DFT results

PET-OMat-S (machine-learned potential) run on Ta3VC2 (P3m1) finished: lowest optical phonon at the zone centre (negative if imaginary) = 55.58 cm⁻¹
r2SCAN run on L12 YPt3 (Pm-3m) finished: bulk modulus = 186 GPa